PET-OMat-S (machine-learned potential) run on Au3Ag2In in P-6m2 (remark: without LO-TO splitting) finished: highest zone-center phonon frequency = 156 cm⁻¹